Simulation summary

In2AlGaO6 [Cm, no. 8] by PBE0@PBE → calculated band gap Eg 4.55 eV
PdNiSi2(100) [Pmn2_1, no. 31], thickness t = 3.4 Å by DFT-PBEsol → calculated band gap Eg 0.00 eV
SnGeSeTe(11-20) [R3m, no. 160], thickness t = 8.4 Å by DFT-PBEsol → calculated band gap Eg 0.57 eV
Mg2CdZnO4 [P4mm], (110) surface, 11.0 Å film by PBE0@PBE → calculated band gap Eg 3.22 eV